Task: estimate the DFT-r2SCAN result for AlLaLi2H8 (#2).
Answer: electron mass (at 15° from a) 0.33 m_e, electron mass (at 14° from [11−1]) 0.82 m_e and electron mass (at 14° from [1−1−1]) 0.91 m_e

Task: estimate the DFT-r2SCAN result for Ni2BaSb2 (#139).
Answer: interband ε2 (3 eV) 7.7 and interband ε2 (5 eV) 7.0

Task: estimate the DFT-HSE06 result for Bi2PbF8 (#12).
Answer: calculated least direct gap 5.80 eV, calculated band gap with spin-orbit coupling 4.89 eV and calculated least direct gap with spin-orbit coupling 4.99 eV

Task: estimate the r2SCAN+rVV10 result for Mn3Te8 (#148).
Answer: net moment 1.18 μB per atom

Task: estimate the DFT-r2SCAN result for ZnAg2SrF8 (#2).
Answer: largest spin moment within a sphere 0.56 μB

Task: estimate the DFT-r2SCAN result for W2La3N6 (#139).
Answer: mean Bader charge (La) 1.85 e, mean Bader charge (W) 2.08 e and mean Bader charge (N) -1.62 e

Q: What does DFT-r2SCAN give for PdYbAs (#189)?
A: The site moments (Yb) is 0.36 μB.

Q: What does DFT-r2SCAN give for VHfCAs (#164)?
A: The plasma frequency is 3.26 eV, the rms Fermi velocity is 4.87 ×10⁵ m/s, the resistivity times mean free path is 23.5 ×10⁻¹⁶ Ω m², the lowest plasma frequency is 3.25 eV, the highest plasma frequency is 3.26 eV and the resistivity times mean free path along best axis is 23.2 ×10⁻¹⁶ Ω m².

Q: What does r2SCAN+rVV10 give for GeF4 (#139)?
A: The mean electron mass is 0.66 electron masses.

Task: estimate the DFT-r2SCAN result for Al5PtRhLa (#44).
Answer: width of hyperbolic range 0.00 eV and mean interband ε2 from 800 to 2500 nm 32

Q: What does r2SCAN+rVV10 give for C3H13CaO11P (#4)?
A: The shear modulus is 14.3 GPa, the Young's modulus is 37.6 GPa, the Poisson ratio is 0.31, the density is 1.89 g/cm³, the hydrostatic bulk modulus is 32.6 GPa and the universal anisotropy index is 0.62.

Q: What does r2SCAN+U+rVV10 give for VCoRbCl6 (#5)?
A: The hole mass (at 21° from a) is 6.2 m_e, the hole mass (along b) is 9.3 m_e and the hole mass (at 19° from [101]) is 14 m_e.

Task: estimate the DFT-r2SCAN result for AlTa4C2S (#187).
Answer: field gradient Vzz (S) 5.60 ×10²¹ V/m², field gradient's asymmetry (S) 0.00, quadrupole coupling size (S) 9.41 MHz and highest NQR line (S) 4.70 MHz

Q: What does DFT-r2SCAN give for Pm2PrRb3O6 (#12)?
A: The electron mass (at 13° from c) is 0.63 m_e and the electron mass (across that direction) is 0.62 m_e.

Q: What does DFT-r2SCAN give for VPaAlO6 (#149)?
A: The magnetisation is 0.12 T.

Task: estimate the r2SCAN+U result for V3Li2Si3O10 (#15).
Answer: electrons per atom (filled shells, V 3d) 3.5, band centre from the valence band top (filled shells, V 3d) -0.89 eV, electrons per atom (filled shells, Si 3p) 0.9, band centre from the valence band top (filled shells, Si 3p) -7.33 eV, electrons per atom (filled shells, O 2p) 5.2 and band centre from the valence band top (filled shells, O 2p) -5.69 eV